Simulation summary

monoclinic Ru2GeSi in P2_1, No. 4 was studied in PET-OMat-S (machine-learned potential) (remark: without LO-TO splitting), where its top zone-centre optical mode equals 409 cm^-1.

The (010) surface of monoclinic Sc3AlN4 in C2/m, No. 12 (7.7 Å film) was studied in r2SCAN, where its CBM depth below vacuum equals 2.64 eV.

An isolated sheet of orthorhombic Sn2SSe in Pmc2_1, No. 26 (1 layer) was studied in rev-vdW-DF2, where its CBM depth below vacuum equals 3.43 eV.

Within PET-OMat-S (machine-learned potential), cubic Al3InP4 in P-43m, No. 215 is found to have a mean atomic volume of 22.1 Å3/atom.

The point defect V_Te^{0} in trigonal MoSeTe in P-3m1, No. 164 (24-atom cell) was studied in rev-vdW-DF2, where its computed gap between the highest occupied and lowest unoccupied levels equals 0.000 eV.

Within r2SCAN, a (110)-oriented slab of CuSn4 (about 8 Å thick) is found to have a vacuum work function of 4.17 eV.

Within PBE, InAlS3 in R32 is found to have a single-crystal elastic constant C33 of 135.1 GPa, a single-crystal elastic constant C44 of 28.22 GPa, a maximum phonon frequency at Γ (simulation cell) of 351.6 cm^-1, a Poisson's ratio (Hill) of 0.322, an isotropic aggregate V_P of 5.702 km s⁻¹ and a v_t (polycrystal) of 2.924 km s⁻¹.

Within PBEsol, the (100) surface of monoclinic Mg2Cd2HgTeSe4 in C2, No. 5 (19.4 Å film) (remark: doubtful: the cells may differ in a second way, such as a distortion that only some of them made, so their differences needn't come from the stated change) is found to have a surface energy γ of 0.65 J m-2.

Within PBEsol, the point defect V_La^{0} in cubic LaPtSb in F-43m, No. 216 (24-atom cell) is found to have an average outward displacement of the defect's nearest neighbors of -0.074 Å and a largest displacement of a host atom of 0.129 Å.

The (11-20) surface of SnGeSi in P3m1 (4.2 Å film, hydrogen-capped) was studied in optB86b-vdW, where its computed electronic band gap equals 1.85 eV.

Within r²SCAN+D3(BJ), the point defect Sn_Ga in tetragonal Ag2InGaTe4 in I-4, No. 82 (1 in 5) (remark: doubtful: it includes the strain energy of another functional's geometry) is found to have a substitution energy of 1.16 eV.

trigonal Hf4SeS7 in P3m1, No. 156 was studied in PBE+D3(BJ), where its mean atomic volume equals 22.0 Å3/atom.

Within PBE, the (311) surface of gold (Au) (3.7 Å film) (remark: doubtful: it includes the strain energy of another functional's geometry) is found to have a surface energy γ of 0.94 J m-2. Experimentally, Au (Fm-3m) has a mean surface energy of 1.41 J/m² (at melting point, in vacuum, zero creep).

Within LDA, the point defect Co_Pt^{0} in orthorhombic RuCo2PtAl4 in Cmmm, No. 65 (under -1.5% of biaxial strain in the (001) plane ({100} on the underlying tetragonal axes), 32-atom cell, from the pure elements) (remark: doubtful: it includes the strain energy of another functional's geometry) is found to have a formation enthalpy of 1.15 eV.

Within vdW-DF-C09, the point defect V_N^{0} in γ-tin(IV) nitride (28-atom cell) (remark: doubtful) is found to have a total magnetization of the cell of 0.333 Bohr magnetons and a max. atomic spin moment m_s of 0.051 Bohr magnetons.

An isolated sheet of ε-indium monoselenide (2 layers) was studied in PBE+D3(BJ), where its valence band maximum below the vacuum level equals 5.64 eV.